First-principles data

At the r2SCAN meta-GGA level, La2Ru4Al3InB2 (space group #107) shows a crystallographic density Dx of 7.207 g/cm3, an average nearest-neighbor distance of 2.398 angstrom, a unit-cell edge length a of 5.994 angstrom, a lattice parameter c of 11.54 angstrom, a mean interatomic distance between aluminum and its 6 nearest neighbouring atoms of 2.649 angstrom and a mean interatomic distance between indium and its 6 nearest neighbouring atoms of 2.779 angstrom.
At the r2SCAN meta-GGA level, a (010)-oriented surface of Zr2Ta3Si4 (space group #14) (10.2 Å thick) shows a calculated Eg of 0.0 eV.
At the r2SCAN meta-GGA level, a P substitutional on S in CsAcS2 (space group #166) (1 out of 14) shows a total magnetization of the cell of 1 Bohr magnetons.
According to r2SCAN meta-GGA, Sc3Ru2Ni (space group #123) (remark: doubtful) has a density of states within about 0.2 eV of the Fermi energy of 0.376 states/eV per atom.
According to r2SCAN meta-GGA, a (110)-oriented surface of Sc3Zn4Al2 (space group #12) (7.7 Å thick) has a work function φ of 4.1 eV.
At the DD-RSH-CAM level, a Mg substitutional on Al (site 1 of 4) in Al7P6As (space group #44) (1 out of 14) shows a calculated ε(lowest unoccupied) − ε(highest occupied) of 0.000 eV.
At the HSEsol level, a slab cut parallel to the (110) plane of Hf4C3N (~11 Å slab cut parallel to {100} of the cubic parent structure, with Ge occupying the outermost C sites) shows a calculated Eg of 0.0 eV.
At the r2SCAN meta-GGA level, SrNiAl2 (space group #160) shows a density of states within about 0.2 eV of the Fermi energy of 0.602 states/eV per atom and a mean Fermi speed of 4.357 10⁵ m/s.